Simulation summary

[EAM (force field)] Al4Cu5Co (C2/m, #12): volume = 14.7 Å³ per atom
[DFT-r2SCAN] (10-10)-oriented AlYSi surface (P-62m, #189), film thickness 18.1 Å: surface energy = 1.23 J/m²